Computed values

We ran r2SCAN meta-GGA on B1 Ni4 Y1 (#191) and found that its net magnetization is 0.00 μB per atom.
When Ge1 La1 Pd2 (#62) is calculated with r2SCAN meta-GGA, the net magnetization is 0.00 μB per atom.
When Al7 O48 Tc1 W12 (#1) is calculated with r2SCAN meta-GGA (remark: the magnetic order is undecided), the net magnetization is 0.03 μB per atom.
When Ba2MgUO6 (Fm-3m) is calculated with r²SCAN+rVV10, the net magnetization is 0.00 μB per atom.
We ran r²SCAN+rVV10 on In4 La1 Pd1 (#63) and found that its net magnetization is 0.00 μB per atom.
We ran r²SCAN+U on MnVO3 (P-1) and found that its net magnetization is 0.00 μB per atom.
When As1 Bi1 Se3 (#160) is calculated with r²SCAN+D4, the net magnetization is 0.00 μB per atom.
We ran r2SCAN meta-GGA on Ir13 Mn4 Nd2 (#160) (remark: 4f moments left out) and found that its net magnetization is 0.16 μB per atom.
When Os2Pt (Cmcm) is calculated with r2SCAN meta-GGA, the net magnetization is 0.00 μB per atom.
When Ni2 Sb1 Se2 (#194) is calculated with r²SCAN+rVV10, the net magnetization is 0.00 μB per atom.
We ran r2SCAN meta-GGA on Nb5 P4 (#87) and found that its net magnetization is 0.00 μB per atom.
We ran DFT (PBEsol) on Co4 La1 Th1 (#216) and found that its net magnetization is 0.00 μB per atom.